At the vdW-DF2 level, Ag2Si (P4/nmm) shows a near-Fermi-level density of states (DOS, window half-width ≈ 0.2 eV) of 0.424 states/eV per atom.